First-principles data

[r2SCAN+rVV10] Gd-doped antipolar orthorhombic Pbca Hf0.25Zr0.75O2 with 12.5% Gd on the cation sites and 3.12% charge-compensating O vacancies on the O sites, zero stress, one Zr21Hf7Gd4O62 special quasirandom structure (SQS): effective coordination number of Gd = 6.8, mean bond length at Gd sites = 2.319 Å, effective coordination number of Zr = 6.6, mean bond length at Zr sites = 2.145 Å, effective coordination number of Hf = 6.5, mean bond length at Hf sites = 2.120 Å
[HSE06] HfO4Zr (P2_1, no. 4), Ta at the Hf position, alloy with an ordered atomic arrangement (remark: spin-orbit coupling matters here, and is left out; less sure for a partly filled d or f shell; a charge may not be stable; the carriers may be the host's own; the host's gap may be too narrow; this method missed its lab check): E(-3/-4) - E_VBM = 5.25 eV, E_CBM - E(-3/-4) = 0.49 eV
[PBEsol on HSE06 geometries] monoclinic HfO2 (P2_1/c, no. 14), Os at the Hf position, charge +1, spin 3/2, about C1 symmetry, nucleus: Os with 6 O at 1.89 to 2.05 Å, part of the defect and with the most spin: site spin magnetisation (Voronoi-cell integration) = 1.921 electrons
[PBE0-D3(BJ)/SMD//B3LYP-D4] Si-O hydrolysis aided by H2NCH2CH2NH2 (aqueous, SiO2 modeled as the cluster Si(OSiH3)3-OH), associative alternative to the lowest reaction path identified, at 1 M etchant with 3 more explicit waters (remark: this method missed its lab check): effective activation Gibbs energy at 25 °C (maximum rise above the lowest preceding minimum, reactants included) = 64.4 kJ/mol
[LAK on r2SCAN geometries] a-In–Ga–Zn–O with cation ratio In:Ga:Zn = 5:1:6, In atom (neighbours O at 2.13, 2.13, 2.14, 2.15 and 2.22 Å; nearest metal Ga at 3.10 Å; 2.49 Å from the defect) at an O vacancy with one H 4.0 Å away (charge 0; as H on metal; the missing O was bonded to 4 Zn; the metals nearest to the vacant site are Zn at 1.7 Å, Zn at 1.9 Å, Zn at 2.0 Å, In at 2.5 Å and Zn at 3.2 Å) (remark: a learned potential made the glass; it may ionize in a larger cell; this form is never the stable one in HSE06): s-channel spin population in the atom's projector augmented-wave sphere = 0.004 electrons, p-electron spin moment of the atom within its PAW sphere = 0.002 electrons, net spin of d character in the atom's projector augmented-wave sphere = 0.001 electrons
[RPBE on r2SCAN geometries] initially bare Al(111), then modified (added Cl: 1.2 per nm²), recoil ejection of Cl from the surface, kick along the outward normal to the Cl atom, which has 1 Cl-Al bond to the surface and is outermost, 0.83 nm² cell at 0 K (remark: the same calculation in r2SCAN missed its lab check on differences between elements' cohesive energies): neutral Cl removal energy at frozen geometry = 3.29 eV
[PBEsol on HSE06 geometries] alpha-Al2O3 (R-3c), C on O's site next to C on O's site, charge +1, spin 1/2, about C1 symmetry, nucleus: Al with 3 O at 1.74 to 1.80 Å and 2 C at 2.02 to 2.06 Å, 2.02 Å from the atom with the most spin: ²⁷Al CQ = -9.24 MHz, site spin magnetisation (Voronoi-cell integration) = 0.016 electrons
[HSE06-D3(BJ)//r2SCAN+rVV10] (2×1)-reconstructed Si(001) slab with the remaining surface sites capped by H atoms, reaction Si(SiH3)4(g) → Si(SiH3)3* + SiH3* (dissociative adsorption) at the two atoms of one dimer (bare Si and bare Si), calculated in a cell of 2.36 square nanometers (remark: its k-points omit Γ, so the gap may be too wide): computed band gap of the thin slab before the reaction step (surface states included) = 1.55 eV, E_HOMO (slab, vs. vacuum, before reaction) = -5.34 eV, lowest unoccupied orbital energy of the unreacted slab on the vacuum scale = -3.79 eV, computed thin-slab band gap including surface states at the transition state = 1.14 eV, computed band gap of the thin slab with adsorbed products (surface states included) = 2.40 eV
[PBE0-D3(BJ)/SMD//B3LYP-D4] H2O2-mediated oxidation of the Si-Si bond of SiH3-SiH3 (cluster model for Si) in water, +2 explicit H₂O, c(etchant) = 1 mol/L, stepwise oxidation, alternative to the most favorable path found (remark: this method missed its lab check; a structure keeps a stray imaginary mode): effective activation Gibbs energy at 25 °C (maximum rise above the lowest preceding minimum, reactants included) = 122.3 kJ/mol
[G0W0@ωB97X-D3(BJ)//ωB97X-D3(BJ)] gaseous NiH(acac), name: (acetylacetonato)hydridonickel (remark: not checked against measurements): negative of the energy of occupied level 37 relative to vacuum, counted from the highest, degenerate levels grouped = 24.9 eV, negative of the energy of occupied level 38 relative to vacuum, counted from the highest, degenerate levels grouped = 31.8 eV
[HSE06 ΔSCF on r2SCAN+rVV10 geometries] OH-terminated anatase TiO2(001) (4.7 terminal OH nm⁻²), surface Ti atom (bonded to 5 O, and to F of the adsorbate; 1.7 Å below the adsorbate-free surface's top heavy atom; Ti-O 1.89 to 2.03 Å, Ti-adsorbate F 2.07 Å) beside intact adsorbed MoF6, θ = 0.78 nm⁻² (remark: its lab check passed, but had no case like this; the real surface's full reconstruction is left out; at best metastable, as a reacted form is lower; less sure for a transition metal in a compound): Ti 2p3/2 core-level shift with respect to the substrate line = 0.33 eV
[LAK ΔSCF on r2SCAN geometries] a-In–Ga–Zn–O with cation ratio In:Ga:Zn = 3:2:1, In atom (with a share of the trapped electrons; neighbours O at 2.12, 2.12, 2.17 and 2.45 Å; nearest metal In at 2.90 Å; 1.69 Å from the defect) at an O vacancy with one H 2.8 Å away (charge -1; as H on metal; the missing O was bonded to 4 In; the metals nearest to the vacant site are In at 1.7 Å, In at 2.0 Å, In at 2.2 Å, In at 2.4 Å and Ga at 3.4 Å) (remark: not checked against measurements; a learned potential made the glass; it may ionize in a larger cell; metals trap two of the electrons, and in HSE06 such forms are almost never as stable as charge +1; without the cell's charged background, about 0.2 eV higher per unit of positive charge): In 3d BE shift vs. mean In BE of the defect-free film = -0.72 eV
[r2SCAN+rVV10] Q³ α-cristobalite SiO2(101) surface (4.9 SiOH nm⁻²), band of the bend of OH bonded to Si (mixed with the Si-O stretch of OH bonded to Si; the 2nd highest in wavenumber of 3 such; one mode per cell) at the reacting site before the step Sn-O-H* + HfCl4 → Sn-O-HfCl3* + HCl (earlier: SnCl4 binds at O-H and loses Cl as HCl, then H2O replaces the grafted group's Cl with OH, releasing HCl (three times)), cell covering 1.6 square nanometres (remark: such values missed their lab check in r2SCAN+rVV10): band position (harmonic approximation) = 992 cm^-1
[rev-vdW-DF2] the reaction CH2CHCH* → CHCHCH* + H* on Ni/Si-terminated NiSi(010) (axes b < a < c) (remark: not checked against measurements): reaction energy relative to isolated adsorbed species, without coadsorbate interactions = 0.12 eV
[LAK with a full core hole on r2SCAN geometries] amorphous Ga-Zn oxide (Ga:Zn = 1:1), O atom (neighbours Ga at 1.81 Å (which has 4 O), Ga at 1.81 Å (4 O), Zn at 2.07 Å (4 O); 3.29 Å from the defect) at an O vacancy (charge +2; the missing O was bonded to 2 Ga and 1 Zn; nearest metals Ga at 1.6 Å, Ga at 2.0 Å, Zn at 2.0 Å, Zn at 3.0 Å and Zn at 3.4 Å) (remark: such values missed their lab check; a learned potential made the glass; includes a lasting rearrangement of the glass): O K-edge absorption onset shift relative to the same atom without the defect = -0.08 eV, O K-edge absorption centroid shift relative to the same atom without the defect = 0.39 eV
[TASK] interstitial O near the interface of amorphous HfO2 on amorphous Al2O3, 1.5 Å into the amorphous Al2O3 from interface 1, bonded to 2 O at charge +2, bonded to 2 Al + 1 Hf at charge -2 (remark: one site in one model; the same calculation in HSE06 missed its lab check): effective correlation energy U (negative for negative-U behavior), charge state +1 = 0.33 eV